- rearranged form of bare β-Ga2O3(010), then modified (O replaced by 2 Cl: 0.7 per nm²), recoil ejection of Cl from the surface, kick along the outward normal to the Cl atom, which has 2 Cl-Ga bonds to the surface and is outermost, 1.37 nm² cell at 0 K: PBEsol on r2SCAN geometries (remark: not checked against measurements) frozen-atom removal energy (to take neutral Cl far away with every atom frozen) 4.70 eV
- bare Si(100), with buckled dimers (p(2×2)), C atom (bonded to N and 2 C; one of 2 alike) of intact adsorbed benzotriazole, coverage 0.85 per nm²: r2SCAN ΔSCF on r2SCAN+rVV10 geometries (remark: not checked against measurements; less sure, as electrons probably drifted into a level that the hole pulls down) core-level C 1s binding-energy shift (relative to C bonded to N and 2 C in gaseous benzotriazole, a mean over 2 such atoms) -0.47 eV, final-state (screening) part of the C 1s shift (relative to C bonded to N and 2 C in gaseous benzotriazole, a mean over 2 such atoms) -2.28 eV
- bare GaN(10-10), band of the umbrella of CH3 bonded to N (mixed with the antisymmetric deformation of CH3 bonded to N; antisymmetric deformation of CH3 bonded to Si; the higher in wavenumber of 2 such; one mode per cell) at the reacting site after the step SiMe3(NMe2) → SiMe3* + NMe2*, 1.0 nm² cell: r2SCAN+rVV10 (remark: not checked against measurements; the product may have lower forms) infrared intensity (per cell, field normal to the surface) 0.4 km/mol
- amorphous SnO2, reaction Sn-O + NH3 → Sn-NH2 + H-O of one molecule with one Sn-O bond, lowest found in a search over such bonds: r2SCAN on r2SCAN+rVV10 geometries (remark: the same calculation in r2SCAN+rVV10 missed its lab check on reaction energies; a learned potential made the glass; the search is unsure in glasses with a metal) reaction energy (from the free gas and the empty glass, negative if favourable) -0.60 eV
- borosilicate glass (Si$_{30}$B$_8$O$_{72}$ model, Si:B = 15:4), one NH3 molecule, at one cell's bottleneck, in a ring of 7 Si and 7 O atoms, centred 1.85 Å from the nearest atom of the undisturbed glass, closest contact H to O 2.01 Å, at the transition state: r2SCAN+rVV10 (remark: the glass is a bond-switching model; a lower path may be missing) Bader charge of the molecule 0.02 e, longest bond length in the molecule 1.019 Å, largest displacement of an atom of the glass 1.26 Å, strain energy of the glass 0.77 eV
- gas-phase proton-transfer reaction NbF$_5$ + PH$_3$ → Nb(PH$_2$)F$_4$ + HF: PW6B95-D3(BJ)//ωB97X-D3(BJ) (remark: the same calculation in ωB97M-V missed its lab check on transition metals' reaction enthalpies) reaction enthalpy at 298 K 112.7 kJ/mol
- elementary step HCHO* → HCO* + H* on CO-covered Rh(111) with 9.9 preadsorbed CO per nm², 1.01 nm² cell: RPBE//rev-vdW-DF2 (remark: the barrier may be too high, as the path starts above the reactants' lowest state; the reactant is unbound in this method, so this means little) activation barrier from the adsorbed reactant 0.75 eV
- IGZO (InGaZnO$_4$) in P2/m, $\mathrm{W_{In}}$-$\mathrm{O_{i}}$, with its cations ordered, on the In site with 6 O neighbours at a mean 2.19 Å, net spin 1 μB at charge +2 and 0 μB at charge +1, in a metastable form at charge +1: DFT-r2SCAN (remark: one charge is never the lowest (negative U); the carrier changes its orbital on the way; such barriers missed their lab check, and real ones can be far lower) classical capture barrier from the configuration-coordinate curves (electron capture at charge +2) 0.03 eV
- CoAl in Pm-3m, antisite disorder, long-range order parameter 0.51, where 1 is ordered and 0 random, begun with parallel moments, atoms at rest, averaged over directions: LDA + Kubo-Greenwood on PBEsol geometries (remark: not checked against measurements; functionals differ widely on it; a cell changed shape, which a film might not allow) residual resistivity of one spin channel alone (spin parallel to the starting moments) 230 μΩ cm, residual resistivity of one spin channel alone (spin antiparallel to the starting moments) 450 μΩ cm
- TiN(111) with NH adsorbed at 100% of the lattice positions that the next N atoms would occupy, C atom (in C8H24N4Ta; bonded to 3 H and N; one of 8 alike) of the adsorbed product of the step N-H* + Ta(NMe2)5 → N-Ta(NMe2)4* + HNMe2, coverage 1.08 per nm²: RPBE ΔSCF on r2SCAN+rVV10 geometries (remark: its lab check passed, but had no case like this; an idealized termination; the product may have lower forms; the hole is probably overscreened in this small cell) core-level C 1s binding energy (from the Fermi level, calibrated to one measured line) 286.16 eV
- additional N atom in a-W$_2$C, mean over cells, without zero-point energy: RPBE on rescaled r2SCAN geometries (remark: not checked against measurements; the chain of hops may not join up in DFT; for H in metallic glasses such barriers are mostly above the measured ones; a learned potential made the glass) activation energy of permeation (per atom, from N2 gas) 1.86 eV
- Zn$_2$SiO$_4$ in the amorphous state, reaction Si-O + NH3 → Si-NH2 + H-O of one molecule with one Si-O bond, at one 1.61 Å bond picked as typical, with the attacked Si bonded to 4 O, and the leaving O to 1 Si and 2 Zn at angles of 108° and 143° to the bond: PBE0-D3(BJ) on r2SCAN+rVV10 geometries (remark: not checked against measurements; a learned potential made the glass; other bonds change too; the search is unsure in glasses with a metal) energy of the molecule beside the bond before it reacts (relative to the free gas and the empty glass) 0.16 eV
- cadmium telluride (CdTe) in F$\bar{4}$3m, mode I cleavage on (100), cut between atomic planes 1.64 Å apart, with Te outermost on one side and Cd on the other: DFT-r2SCAN largest atomic magnetic moment (at a rigid opening of 1.9 Å) 0.21 μB, largest atomic magnetic moment (at a rigid opening of 2.6 Å) 0.35 μB, largest atomic magnetic moment (at a rigid opening of 3.6 Å) 0.41 μB
- reaction Ni(CH2CHCH2)(Cp)* → Ni(CH2CHCH2)* + (Cp)* on Al/Ni-terminated NiAl(110) precovered with 3.0 (Cp) per nm², 1.64 nm² cell: RPBE//rev-vdW-DF2 (remark: the barrier may be too high, as the path starts above the reactants' lowest state; DFT didn't follow the whole path; the clean surface's cell may differ in width; the clean surface's value is doubtful) energy of the transition state less that on the clean surface, both relative to the gas 1.58 eV
- BTO (BaTiO$_3$) in P4mm, tetragonal perovskite structure, in tension along [101], other stresses relaxed: DFT-r2SCAN (remark: in r2SCAN the structure is unstable, or nearly so, even before it's strained) volume change (at 10% tensile strain) 8.2 %, volume change (at 12.5% tensile strain) 10.4 %
- yttrium- and gadolinium-doped Pca2_1 HfO$_2$ with the two dopants on 6.25% and 6.25% of the cation sites respectively and 3.12% of the O sites vacant for charge compensation, stress-free, one quasi-random Hf28Y2Gd2O62 cell, uniform polarization reversal with the polar and spacer layers swapping roles: HSE06 on r2SCAN+rVV10 geometries (remark: not checked against measurements) switching barrier 44.3 meV per formula unit
- sinoite (disilicon dinitride oxide), $\mathrm{Co_{Si}}$ defect, net spin 5 μB at charge 0 and 4 μB at charge -1: DFT-HSE06 (remark: such energies were too low in their lab check) vertical emission energy if radiative (electron capture at charge 0) 4.61 eV, vertical photoionization energy (electron release from charge -1) 5.98 eV, vertical emission energy if radiative (hole capture at charge -1) 0.62 eV, vertical photoionization energy (hole release from charge 0) 1.99 eV
- niobium diboride (NbB$_2$) in P6/mmm, $\mathrm{Sb_{Nb}}$ defect: optB86b-vdW on r2SCAN geometries (remark: not checked against measurements) solution energy (against bulk Sb and bulk Nb) 7.33 eV
- Ta(NtBu)(NEt2)3 adsorbed on bare β-Si3N4(0001), coverage 0.67 per nm², intact: r2SCAN+rVV10 (remark: not checked against measurements; the surface is metastable, as it has a lower form) adsorption energy (negative if bound) -4.29 eV
- amorphous indium gallium zinc oxide with an atomic ratio of In:Ga:Zn = 1:2:1, Ga atom (bonded to 5 O at 1.85 to 2.30 Å), defect-free, quenched sample 8: LAK on r2SCAN geometries (remark: such values missed their lab check; a learned potential made the glass) quadrupole coupling C_Q of ⁷¹Ga 21.7 MHz
- (CH₃)₂NNH₂(ad) → CH₃N(CH₂)NH₂(ad) + H(ad) on Mo(110) with toluene precoverage 1.1 nm⁻², in-plane cell area 1.75 nm²: harmonic transition-state theory on RPBE//rev-vdW-DF2 (remark: may be too fast, as any rise to the separated fragments isn't counted) log10 of the forward rate constant in s⁻¹ (200 °C) 7.2, log10 of the forward rate constant in s⁻¹ (300 °C) 8.1, log10 of the forward rate constant in s⁻¹ (400 °C) 8.8
- alpha-calcium fluoride, migration of the Pt interstitial, path: the lowest for long-range travel, charge 0: DFT-r2SCAN (remark: a rival form or path lies close; not checked against measurements) migration volume (positive if pressure raises the barrier) -0.9 Å³, slope of the migration barrier with tensile biaxial strain in the (001) plane (minimum over orientations) -15 meV/%, slope of the migration barrier with tensile biaxial strain in the (001) plane (maximum over orientations) 21 meV/%, slope of the migration barrier with tensile strain under uniaxial stress along [110] (minimum over orientations) -39 meV/%, slope of the migration barrier with tensile strain under uniaxial stress along [110] (maximum over orientations) 48 meV/%
- stibnite Sb2S3 in Pnma, interstitial W: DFT-HSE06 (remark: this charge state isn't settled) distance from the W atom to its nearest neighbour, S (charge +6) 2.16 Å, distance from the W atom to its nearest neighbour, S (charge +5) 2.17 Å, distance from the W atom to its nearest neighbour, S (charge +3) 2.43 Å, distance from the W atom to its nearest neighbour, S (charge 0) 2.13 Å, distance from the W atom to its nearest neighbour, S (charge -2) 2.31 Å, distance from the W atom to its nearest neighbour, S (charge -4) 2.31 Å
- α-cristobalite SiO2(101) with 4.9 single silanols per nm², band of the O-H stretch of OH bonded to Hf and Si (one mode per cell) at the reacting site before the step Hf-O-H* + TiCl4 → Hf-O-TiCl3* + HCl (earlier: HfCl4 binds at O-H and loses Cl as HCl, then H2O replaces the grafted group's Cl with OH, releasing HCl (three times)), 1.6 nm² cell: DFT-PBEsol (remark: not checked against measurements; rough, from few k-points) infrared intensity (per cell, summed over both in-plane directions) 170 km/mol